Computed values

amorphous Ta50Pb35Ti15 oxide
functional: r2SCAN+rVV10
remark: a learned potential made the glass
density: 7.470 g/cm³
Young's modulus: 58.8 GPa
mean coordination of the cations: 5.66
mean bond length: 2.169 Å
formation energy: -2.67 eV/atom

amorphous W$_{50}$Si$_{37}$Mo$_{13}$
functional: DFT-r2SCAN
remark: a learned potential made the glass
density: 12.74 g/cm³
mean coordination: 12.1
mean bond length: 2.773 Å
formation energy: 0.0785 eV/atom

amorphous 60Ta$_2$O$_5$–23Nb$_2$O$_5$–17La$_2$O$_3$ (mol%)
functional: r2SCAN+rVV10
remark: a learned potential made the glass
density: 6.579 g/cm³
Young's modulus: 80.9 GPa
mean coordination of the cations: 5.89
mean bond length: 2.076 Å
formation energy: -3.11 eV/atom

amorphous Ni$_{44}$Fe$_{24}$Co$_{16}$P$_{16}$
functional: DFT-r2SCAN
remark: a learned potential made the glass
density: 7.944 g/cm³
mean coordination: 11.9
mean bond length: 2.500 Å
formation energy: -0.139 eV/atom

amorphous Zr50Bi35Nb15 oxide
functional: r2SCAN+rVV10
remark: a learned potential made the glass
density: 6.398 g/cm³
Young's modulus: 82.0 GPa
mean coordination of the cations: 5.91
mean bond length: 2.163 Å
formation energy: -2.80 eV/atom

amorphous 50ZnO–25GeO$_2$–20WO$_3$–5MgO (mol%)
functional: r2SCAN+rVV10
remark: a learned potential made the glass
density: 5.231 g/cm³
Young's modulus: 61.0 GPa
mean coordination of the cations: 4.44
mean bond length: 1.898 Å
formation energy: -1.88 eV/atom

amorphous As$_{20}$Se$_{80}$
functional: r2SCAN+rVV10
remark: a learned potential made the glass
density: 4.279 g/cm³
Young's modulus: 12.3 GPa
mean coordination: 2.20
mean bond length: 2.396 Å
formation energy: 0.0311 eV/atom

amorphous As$_{22}$Se$_{49}$S$_{29}$
functional: r2SCAN+rVV10
remark: a learned potential made the glass
density: 3.677 g/cm³
Young's modulus: 12.0 GPa
mean coordination: 2.22
mean bond length: 2.323 Å
formation energy: 0.0242 eV/atom

amorphous 50MgO–43SiO$_2$–7TiO$_2$ (mol%)
functional: a learned potential
density: 2.732 g/cm³
number density: 79.74 atoms/nm³
mean coordination of the cations: 4.504

amorphous Si$_{0.73}$La$_{0.27}$O$_{0.399}$N$_{0.977}$
functional: r2SCAN+rVV10
remark: a learned potential made the glass
density: 4.159 g/cm³
Young's modulus: 137 GPa
mean coordination of the cations: 4.73
mean bond length: 2.056 Å
formation energy: -1.84 eV/atom

amorphous Ta50Te50 oxide
functional: r2SCAN+rVV10
remark: a learned potential made the glass
density: 6.567 g/cm³
Young's modulus: 75.1 GPa
mean coordination of the cations: 4.86
mean bond length: 1.956 Å
formation energy: -2.14 eV/atom

amorphous Fe$_{39}$Co$_{31}$B$_{20}$Al$_{10}$
functional: DFT-r2SCAN
remark: a learned potential made the glass
density: 7.167 g/cm³
mean coordination: 12.2
mean bond length: 2.458 Å
formation energy: -0.0572 eV/atom

amorphous Ge$_{43}$Se$_{57}$
functional: r2SCAN+rVV10
remark: a learned potential made the glass
density: 4.590 g/cm³
Young's modulus: 24.7 GPa
mean coordination: 2.84
mean bond length: 2.448 Å
formation energy: -0.162 eV/atom

amorphous Co$_{68}$B$_{22}$Mo$_{10}$
functional: DFT-r2SCAN
remark: a learned potential made the glass
density: 8.552 g/cm³
mean coordination: 12.1
mean bond length: 2.429 Å
formation energy: 0.0486 eV/atom

amorphous Sb$_{50}$As$_{20}$Te$_{30}$
functional: r2SCAN+rVV10
remark: a learned potential made the glass
density: 5.952 g/cm³
Young's modulus: 28.8 GPa
mean coordination: 2.89
mean bond length: 2.826 Å
formation energy: 0.0704 eV/atom

amorphous Sb$_{51}$Te$_{49}$
functional: r2SCAN+rVV10
remark: a learned potential made the glass
density: 5.916 g/cm³
Young's modulus: 24.2 GPa
mean coordination: 2.75
mean bond length: 2.905 Å
formation energy: 0.0262 eV/atom